Simulation summary

We ran r2SCAN + Boltzmann transport on C40 NbSi2 (P6222) (remark: this method missed its lab check) and found that its λ$_a$ at 295 K, electron mean free path from (ρλ)_a/ρ$_{ph}$,a is 5.06 nm, its λ$_c$ at 295 K, electron mean free path from (ρλ)_c/ρ$_{ph}$,c is 9.49 nm, its a-axis electron mean free path at 295 K (current-weighted average) is 5.85 nm and its c-axis electron mean free path at 295 K (current-weighted average) is 12.4 nm.
We ran r²SCAN on an In atom (neighbours O at 2.04, 2.11, 2.15, 2.16 and 2.21 Å; nearest metal In at 3.13 Å; 2.56 Å from the defect) at an O vacancy (charge +1; the missing O was bonded to 2 In and 1 Ga; nearest metals Ga at 2.0 Å, In at 2.3 Å, In at 2.6 Å, Zn at 2.8 Å and In at 3.1 Å) in a-InGaZnO$_4$ obtained at a quenching rate of 270 K ps⁻¹ (remark: not checked against measurements; a learned potential made the glass; this method's Ga and In couplings were 30 to 70% too small in two measured radicals; the isotropic part lacks core polarization; this form is never the stable one in HSE06) and found that its a$_{iso}$(¹¹⁵In) is 133 MHz, its principal value of A(¹¹⁵In) with the smallest magnitude is 128 MHz, its middle eigenvalue of the In-115 hyperfine matrix (ordered by magnitude) is 129 MHz and its principal value of A(¹¹⁵In) with the largest magnitude is 143 MHz.
Experimentally, Si (Fd-3m) has a defect level above the valence band of 0.34 eV (for Ag, donor). When substitutional silver in c-Si (most stable configuration of each charge state) is calculated with HSE06 (remark: the spin is unsure), the ε(+1/0) − E$_v$ is 0.30 eV, the shift per unit pressure of the (+1/0) defect level measured from the valence band edge, E$_T$ − E$_V$ is 0 meV/GPa and the pressure derivative of the (+1/0) level depth below the conduction-band minimum is -17 meV/GPa.
When the reaction MoCl5 → MoCl4* + Cl* at a full inhibitor layer of 1-octanethiol (bound by OctSH + OH* → C8H17S* + H2O; 4.5 per nm²), less one molecule per cell, on amorphous Al$_2$O$_3$ with 7.2 OH per 100 Å² of surface (A = 1.11 nm², P = 10 Pa) is calculated with transition-state theory on rev-vdW-DF2//r2SCAN+rVV10 (remark: not checked against measurements; from a constrained structure, not a true saddle; one patch of a glass that a learned potential made; the slab has a lower form; with estimated vibrations), the log10(k/s⁻¹) from the adsorbed state at 400 °C is 2.4.
We ran PBEsol on Ag migration by the vacancy mechanism in hcp Ru (P63/mmc) (path: the lowest for long-range travel, on Ru's site, paired with a vacancy of Ru) and found that its barrier height for migration is 2.48 eV.
When HBr adsorbed on Mo(110) precovered with 8.0 N per nm² (1.12 nm² cell) is calculated with optB88-vdW//rev-vdW-DF2 (remark: the same calculation in rev-vdW-DF2 missed its lab check on clean surfaces; it binds differently on the clean surface), the change in E$_{ads}$ with respect to the pristine surface (positive = less strongly bound) is 0.17 eV.
When the reaction C8H18O3P* + H2 → OctPO3H2 + H* at a full inhibitor layer of octylphosphonic acid (bound by OctPO3H2 + OH* → PC8H18O3* + H2O; 0.7 per nm²) on SiOCH model surface of methylated a-SiO$_2$ (2.8 Si-CH$_3$/nm², 1.4 OH/nm²) (A = 1.45 nm², P = 10 Pa) is calculated with transition-state theory on optB88-vdW//r2SCAN+rVV10 (remark: r2SCAN+rVV10 missed its lab check on layers' densities and losses; crowded by its periodic images; one patch of a glass that a learned potential made; the slab may have a lower form), the log₁₀ of the net reaction rate per surface site (s⁻¹) at 150 °C, side reactions ignored is -15.1, the log₁₀ of the net reaction rate per surface site (s⁻¹) at 250 °C, side reactions ignored is -11.7, the log₁₀ of the net reaction rate per surface site (s⁻¹) at 350 °C, side reactions ignored is -9.4 and the log₁₀ of the net reaction rate per surface site (s⁻¹) at 450 °C, side reactions ignored is -7.7.
When Al substituting for Si at the Σ9 (221)[1-10] symmetric tilt grain boundary in fluorite CoSi2 (substitutional at the most compressed Si site, one solute per 1.27 nm²) is calculated with r²SCAN (remark: not checked against measurements), the E$_{seg}$ relative to a substitutional site in bulk CoSi$_2$ (negative if bound) is 0.36 eV.
When the gas-phase reaction SiCl3CH3 → SiCl2CH2 + HCl is calculated with rev-vdW-DF2//PBE0-D3(BJ), the heat of reaction, ΔH, at 298 K is 322.5 kJ/mol.
We ran r2SCAN+rVV10 on initially bare TiN(111), ending in Ti, after replacing 3.2 N per nm² by 3 Cl each (0.93 nm² supercell) (remark: r2SCAN+rVV10's magnetism here may be an artefact) and found that its n$_{bb}$,broken per simulation cell is 0.0.
When an O atom (bonded to O, and to Ti of the surface) of intact adsorbed O2 on clean C54-TiSi$_2$(001) (surface coverage 0.64 nm⁻²) is calculated with r2SCAN ΔSCF on r2SCAN+rVV10 geometries (remark: its lab check passed, but had no case like this; the thin slab distorts; the surface is metastable, as it has a lower form; at best metastable, as a reacted form is lower), the O 1s XPS peak position on a Fermi-referenced binding-energy scale calibrated with one measured line is 531.17 eV.
We ran HISS + transition-state theory with r2SCAN prefactors on missing oxygen atom in the amorphous Ga$_2$O$_3$ network (model 2 (180 atoms/cell)) (remark: a learned potential made the glass; not checked against measurements) and found that its log10 D (cm²/s) at 100 °C, E$_F$ at the CBM, with trapping in charge state 0 is -45.3, its log10 D (cm²/s) at 200 °C, E$_F$ at the CBM, with trapping in charge state 0 is -35.9, its log10 D (cm²/s) at 300 °C, E$_F$ at the CBM, with trapping in charge state 0 is -29.8 and its log10 D (cm²/s) at 400 °C, E$_F$ at the CBM, with trapping in charge state 0 is -25.5.